DFT results

When In2Ga3As5 (#5) is calculated with DFT-PBEsol, the formation energy is -0.26 eV per atom. When a neutral missing iridium atom in CsCl-type AlIr (supercell of 32 atoms) is calculated with DFT-r2SCAN (remark: doubtful), the density of states within about 0.4 eV of the Fermi level is 0.182 states/eV per atom. When the (11-20) surface of TiNiSi4 (R-3m) (3.6 Å film) is calculated with DFT-PBE, the density of states within about 0.2 eV of the Fermi level is 0.480 states/eV per atom. We ran DFT-HSE06 on K2NiAs2 (#63) and found that its theoretical band gap is 1.47 eV. We ran PET-OMAD-S (machine-learned potential) on a neutral missing vanadium atom in VTaC2 (#166) (28-atom supercell, referenced to the pure elements) and found that its formation energy is 4.39 eV. Experimentally, MgSe (zinc blende, F-43m) has a band gap of 4.05 eV (300 K). When B1 magnesium selenide is calculated with DFT-HSE06, the theoretical smallest direct gap is 3.405 eV. We ran PBE0 on tellurium on the bromine site in Na4PBr (#166) (substitution level 1/4) and found that its theoretical gap between filled and empty levels is 0.000 eV. We ran DFT (LDA) on a (010)-oriented surface of VRuO4 (#14) (7.1 Å thick film) and found that its work function is 5.60 eV.